Computed values

La2MnIr3As4 (space group P-4m2) by r²SCAN => formation energy from the elements -0.94 eV/atom